compound	symmetry	case	theory	remark	E_surf [J m⁻²]
Y2PdZn16	R3m, rhombohedral	(11-20) facet	r²SCAN	-	1.28
Mg4CuIn3	P4/mmm, tetragonal	(110) facet	r²SCAN	-	0.71
Zr5BBi3	P63/mcm, hexagonal	(21-30) facet	r²SCAN	-	1.02
ordered In0.75Al1.25O3	Ia-3d, cubic	(100) facet	r²SCAN	may be polar	2.03
Ca3EuO4	P4/mmm	(001) surface	r²SCAN+rVV10	-	0.76
Ti2MoZn	P4/mmm	(110) surface	r²SCAN	-	2.16
Zn2SiSe4	I-42m, tetragonal	(101) facet	r²SCAN	-	0.31
ErLu2Fe9	R-3m, rhombohedral	(01-12) facet	r²SCAN	-	1.86
Bi2SiO5	Cmc21	(010) surface	r²SCAN	-	0.69
MgBeSn2P4	I-4	(102) surface	r²SCAN+rVV10	-	1.02
TlCdCl3	Pnma, orthorhombic	(011) facet	r²SCAN+rVV10	-	0.38
Sc6Ga2O	P-3m1, trigonal	(0001) facet	r²SCAN+rVV10	-	1.50
AgMg2InSe4	Cm, monoclinic	(010) facet	r²SCAN	-	0.41
BiPtTe	P213	(100) surface	r²SCAN	-	0.42
RaMn2P2	I4/mmm, tetragonal	(001) facet, spin-unpolarized	r²SCAN	-	0.68
TbCd3	P63/mmc, hexagonal	(11-20) facet	r²SCAN	perhaps lowered by a distortion	0.93
InGaSnO5	Pnma, orthorhombic	(111) facet	r²SCAN	-	0.95
ThAl12	I4/mmm, tetragonal	(112) facet	r²SCAN	-	1.05
Er2Ni21B6	Fm-3m, cubic	(110) facet	r²SCAN	-	2.41
Pd3Se4	Cmcm, orthorhombic	(010) facet	r²SCAN	-	0.03
PbGe3Se4	Pm, monoclinic	(001) facet	r²SCAN+rVV10	-	0.29
Mg3Ga3N5	P-1, triclinic	(01-1) facet	r²SCAN	-	1.00
Bi2Sn5S8	P-3m1	(0001) surface	r²SCAN+rVV10	-	0.14
AgCdGaTe3	Cm, monoclinic	(112) facet	r²SCAN+rVV10	-	0.39
Sc16AgAl47	I4/mmm	(101) surface	r²SCAN	-	1.39
NiWO4	P2/c, monoclinic	(11-1) facet	r²SCAN	-	0.91
CoAu2O5	C2, monoclinic	(100) facet	r²SCAN	-	0.98
Ba4PtO6	R-3c, rhombohedral	(12-32) facet	r²SCAN	-	0.86
chalcopyrite CuGaTe2	-	(102) facet	r²SCAN+rVV10	-	0.54
ordered AuIn0.5Al0.5O2	P-3m1, trigonal	(11-20) facet	r²SCAN	-	0.78
Ga2GeI8	C2/m, monoclinic	(311) facet	r²SCAN+rVV10	-	0.14
MgPt6Al8	R-3, rhombohedral	(11-23) facet	r²SCAN	-	1.31